Q: What does MACE-MPA-0 (machine-learned potential) give for CuO2Pb in P4/mmm?
A: The modulus of rigidity (Hill average) is 37.17 GPa, the Young's modulus (Voigt–Reuss–Hill average) is 99.58 GPa, the elastic modulus C11 is 189.9 GPa, the elastic modulus C12 is 103.8 GPa, the elastic modulus C13 is 62.86 GPa and the elastic modulus C33 is 127.7 GPa.

Q: What does PET-MAD-S 1.6 (machine-learned potential) give for BGaP2 in R3m?
A: The modulus of rigidity (Hill average) is 81.06 GPa, the Young's modulus (Voigt–Reuss–Hill average) is 196.7 GPa, the elastic modulus C11 is 218.7 GPa, the elastic modulus C12 is 53.23 GPa, the elastic modulus C13 is 52.53 GPa and the elastic modulus C33 is 280.6 GPa.

Task: estimate the WC result for ZnCd3Te4 in P-43m.
Answer: modulus of rigidity (Hill average) 13.33 GPa, Young's modulus (Voigt–Reuss–Hill average) 36.41 GPa, elastic modulus C11 56.71 GPa, elastic modulus C12 39.62 GPa and elastic modulus C44 17.95 GPa

Task: estimate the PET-OMat-S (machine-learned potential) result for ordered NiGe0.25Si0.75 in Pm.
Answer: modulus of rigidity (Hill average) 58.04 GPa, Young's modulus (Voigt–Reuss–Hill average) 154.9 GPa, Poisson's ratio from the Hill-averaged bulk and shear moduli 0.334, longitudinal acoustic velocity (polycrystalline average) 5.987 km/s, transverse sound velocity vt of the polycrystalline aggregate 2.987 km/s and Debye temperature derived from elastic moduli 429.9 K